DFT results

Formula; Symmetry; System; Method; Remark; Result; experiment
BiSbSe₃; R3m; nanosheet, 2-layer slab; MACE-MPA-0+D3(BJ) (machine-learned potential); -; cleavage energy Ecl 0.36 J m⁻²; -
wurtzite AlAs(101̄0) slab; P6₃mc; 6.9 Å thick film; PBE+D3(BJ); -; E_vac − E_CBM 3.67 eV; AlAs (zincblende, F-43m): electron affinity = 3.5 eV (298 K)
ordered WS₀.₅Se₁.₅; C2/m; nanosheet, 1-layer; PET-MAD-S 1.6+D3(BJ) (machine-learned potential); -; E_form -0.64 eV atom⁻¹; -
β-Ge₃N₄(0001) slab; -; 6.2 Å thick film; DFT (PBE); -; E_vac − E_VBM 6.21 eV; -
periclase (MgO); -; neutral V_O, in the magnesium-rich limit, using a cell of 54 atoms; DFT-LDA; doubtful: it includes the strain energy of another functional's geometry; defect formation enthalpy ΔHf 1.21 eV; -
SnTiSi₂O₈; Immm; Sb_Si, sublattice concentration 1/6; DFT (PBE); doubtful; "net μ_spin per cell 0.333 μ_B; maximum atom-resolved spin moment 0.157 μ_B"; -
TiIrO₄ (titanium iridium oxide); Cmmm; neutral V_Ir, 24 atoms/cell; PBE+U; -; average DOS within approximately ±0.4 eV of the Fermi level 0.506 states/eV per atom; -
w-InN(101̄0) slab; -; 6.2 Å thick film; PET-OMat-S (machine-learned potential); -; surface energy 1.11 J m⁻²; -
AgReO4; I41/a; (001) surface, 11.3 Å film; HSE06@PBE; -; calculated E_gap 3.74 eV; -
Ge₃C; P2/m; neutral V_C, 32 atoms/cell; DFT (PBE); -; average DOS within approximately ±0.4 eV of the Fermi level 0.247 states/eV per atom; -
Hf₂Mo₂C₃ (hafnium molybdenum carbide); R3m; neutral V_Hf (3-fold site), 28 atoms/cell; r2SCAN meta-GGA; -; average DOS within approximately ±0.4 eV of the Fermi level 0.442 states/eV per atom; -
Ge₂Si₂C; R3m; -; PET-MAD-S 1.6 (machine-learned potential); -; "G_Hill 58.36 GPa; aggregate Young's modulus Y (VRH) 145.9 GPa; elastic stiffness c11 166.4 GPa; elastic stiffness c12 49.00 GPa; elastic stiffness c13 57.45 GPa; elastic stiffness c33 228.2 GPa"; -
ordered Sn₀.₂₅Ge₀.₇₅; R3m; As_Ge (next to 1 Ge and 3 Sn), sublattice concentration 1/21; DFT (PBEsol); doubtful; average DOS within approximately ±0.4 eV of the Fermi level 0.125 states/eV per atom; -
ordered Sn₀.₇₅Si₀.₂₅O₂; P2; -; r2SCAN meta-GGA; -; atomic volume 10.7 A^3/atom; -
Sn₄Rb₂Cl₅Br₅; Cm; -; DFT (PBEsol); -; atomic volume 29.2 A^3/atom; -
NaAlSi (sodium aluminum silicide); P4/nmm; (100) facet, 12.3 Å thick film; RPBE; doubtful: it includes the strain energy of another functional's geometry; surface energy 0.52 J m⁻²; -